formula & symmetry & system & functional & result \\
\hline
tetragonal NbPd$_{3}$Zn$_{2}$ & P4/mmm, #123 & - & DFT (PBEsol) & elastic constant C33 223.6 GPa; elastic constant C44 105.9 GPa; Drude plasma energy (mean over directions) 5.289 eV; Drude plasma energy (in the basal plane) 5.452 eV; Drude plasma energy (along c) 4.949 eV; resistivity times mean free path, ρλ (mean over directions) 11.57 10⁻¹⁶ Ω m² \\
trigonal Cs$_{3}$NaMoWO$_{8}$ & P3m1, #156 & (0001) biaxial strain, ε = -1% & RS-DDH & theoretical smallest direct gap 7.921 eV \\
orthorhombic RbKNaTiOF$_{5}$ & Imm2, #44 & - & SevenNet-l3i5+D3(BJ) (machine-learned potential) & bulk modulus 45 GPa \\
orthorhombic MgRuGa & Pmmm, #47 & (100) biaxial strain, ε = +2.4% & SG4 & volume 18.4 Å³ per atom \\